Al3O3N in the amorphous state, one N2 molecule, at one cell's lowest site, centred 2.11 Å from the nearest atom of the undisturbed glass, closest contact N to Al 2.33 Å, at rest
functional: r2SCAN+rVV10
remark: a learned potential made the glass; for the intact gas, which may also react with the glass
q_Bader(molecule): -0.24 e
molecular bond length: 1.119 Å
maximum atomic displacement of the glass: 0.40 Å
E_strain (glass): 0.68 eV

Hf2Si2O5N2 in the amorphous state, one H2 molecule, at one cell's lowest site, centred 2.5 Å from the nearest atom of the undisturbed glass, closest contact H to O 2.47 Å, at rest
functional: r2SCAN+rVV10
remark: a learned potential made the glass
q_Bader(molecule): -0.01 e
molecular bond length: 0.746 Å
maximum atomic displacement of the glass: 0.12 Å
E_strain (glass): 0.03 eV

amorphous TiSi2O6, one NO molecule, at one cell's lowest site, centred 2.58 Å from the nearest atom of the undisturbed glass, closest contact N to Ti 2.45 Å, at rest
functional: r2SCAN+rVV10
remark: a learned potential made the glass; the search can miss sites where the gas takes an electron or reacts
q_Bader(molecule): -0.01 e
molecular spin moment ratio μ_mol/μ_free: 0.92
molecular bond length: 1.160 Å
maximum atomic displacement of the glass: 0.14 Å
E_strain (glass): 0.11 eV